DFT results

Crystal  Space group  Method  Result
Zr6MoZn5  Cmmm  DFT-r2SCAN  average QTAIM atomic volume of Zr 16.3 Å^3; average QTAIM atomic volume of Mo 24.1 Å^3; average QTAIM atomic volume of Zn 19.9 Å^3
Sr3Pd3Ga2  Cmcm  DFT-r2SCAN  unscreened free-electron (Drude) plasma energy 3.02 eV; lowest principal unscreened plasma frequency 1.94 eV; ħω of the lowest plasmon 10.98 eV; −ε1/ε2 at 633 nm 0.56; opaque-surface solar absorptance α_sol 38 %; VLT (10 nm film) 37 %